When Cd2Pb2SSe3 in Pm (strained +1.2% in shear between [001] and [010]) is calculated with DFT-HSE06, the mean distance to the nearest neighbour is 2.849 Å, the shortest distance from Se to its first shell of neighbours is 2.822 Å and the longest distance from Se to its first shell of neighbours is 3.068 Å. When Mg2Hg2S3Se in R3m (-3% biaxial strain in the (11-20) plane) is calculated with DFT-r2SCAN, the lowest optical phonon at the zone centre (negative if imaginary) is 17.86 cm⁻¹.